First-principles data

Er4 N4 W1 (P4/nmm)
functional: DFT (r2SCAN)
volume per atom: 14.2 Å^3/atom

As12 Ga23 P11 Si2 (P3m1), (11-23) surface
functional: DFT (r2SCAN)
remark: may be polar
surface energy per unit area: 0.97 J m-2